DFT results

amorphous HfO₂ with a surface OH density of 6.7 nm⁻², surface Hf atom (bonded to 5 O; 3.1 Å below the adsorbate-free surface's top heavy atom) beside reacted SiH2 (turned into H3OSi (with OH from the slab, on O)), adsorbate coverage of 0.84 per nm² by r2SCAN on r2SCAN+rVV10 geometries (remark: one small patch, and a learned potential made the glass; other products may be lower; less sure, as electrons probably drifted into a level that the hole pulls down) -> Bader charge on Hf in the core-hole state, including the charge of the hole 2.14 e